formula, symmetry, case, theory, remark, result, experiment
monoclinic Ge2TiCl7F, Cm, -, DFT-LDA, -, directional harmonic mean hole mass ⟨1/m_h*⟩⁻¹ 1.409 m_e, -
24R-SiC, -, -, LAK, -, directional harmonic mean hole mass ⟨1/m_h*⟩⁻¹ 0.598 m_e, "SiC (6H, P63mc): hole mass = 1 m_e"
BiF3, P63/mmc, -, r²SCAN, -, directional harmonic mean hole mass ⟨1/m_h*⟩⁻¹ 1.667 m_e; median optical transition energy 8.250 eV, -
monoclinic GaAl3Ca2Se8, Pm, -, N12, -, directional harmonic mean hole mass ⟨1/m_h*⟩⁻¹ 0.618 m_e, -
trigonal Zn2BePbTe4, P3m1, -, GLLB-SC, -, directional harmonic mean hole mass ⟨1/m_h*⟩⁻¹ 0.367 m_e, -
post-perovskite PtCaO3, -, strained +2.25% in shear between [100] and [010], TASK, doubtful, directional harmonic mean hole mass ⟨1/m_h*⟩⁻¹ 2.147 m_e, -
orthorhombic Ta2NaKO6, Amm2, -, WC, doubtful, directional harmonic mean hole mass ⟨1/m_h*⟩⁻¹ 1.536 m_e, -
tetragonal Al4NPAs2, P-4m2, -, GGA-PBEsol, -, directional harmonic mean hole mass ⟨1/m_h*⟩⁻¹ 0.289 m_e; Voigt–Reuss–Hill shear modulus 47.14 GPa; aggregate Young's modulus Y (VRH) 120.9 GPa; C11 171.9 GPa; C12 52.01 GPa, -
orthorhombic BAlN2, Pca2_1, -, DFT-LDA, -, directional harmonic mean hole mass ⟨1/m_h*⟩⁻¹ 0.668 m_e, -
WMoAs2Br2, P3m1, -, DFT-LDA, -, directional harmonic mean hole mass ⟨1/m_h*⟩⁻¹ 1.594 m_e, -
tetragonal Bi2Sr4Se, I4/mmm, -, TM, doubtful: the gap is so narrow that the bands may be inverted, directional harmonic mean hole mass ⟨1/m_h*⟩⁻¹ 0.125 m_e, -
triclinic GaAlNa2SSe3, P1, at the lattice parameters of Cu2AlGaSSe3, r²SCAN, -, directional harmonic mean hole mass ⟨1/m_h*⟩⁻¹ 2.220 m_e, -